| Formula | Space group | System | Functional | Remark | Maximum zone-center phonon frequency (no LO-TO splitting) [cm^-1] |
|---|---|---|---|---|---|
| hexagonal YHBr2 | P6_3/mmc | -2.4% biaxial strain in the (0001) plane | rVV10 | without LO-TO splitting | 1200 |